Task: estimate the DFT-r2SCAN result for Sc₃IrAg₂ (P3̄m1).
Answer: bulk elastic modulus 115 GPa

Q: What does DFT-r2SCAN give for Ba₂ZnS₃ (Pnma)?
A: The bulk elastic modulus is 45 GPa.

Q: What does DFT-r2SCAN give for Hf3MoZn2 (Cmmm)?
A: The bulk elastic modulus is 130 GPa.

Q: What does DFT-r2SCAN give for RbLiTiF₆ (P312)?
A: The bulk elastic modulus is 29 GPa.

Task: estimate the DFT-PBEsol result for B2 CoGa (Pm3̄m).
Answer: bulk elastic modulus 202 GPa

Task: estimate the DFT-r2SCAN result for Ga₄SnO₇ (Pmn2₁).
Answer: bulk elastic modulus 43 GPa

Q: What does DFT-r2SCAN give for Y₃Cu₃Sb₄ (I4̄3d)?
A: The bulk elastic modulus is 82 GPa.

Task: estimate the r2SCAN+rVV10 result for KLaS₂ (R3̄m).
Answer: bulk elastic modulus 42 GPa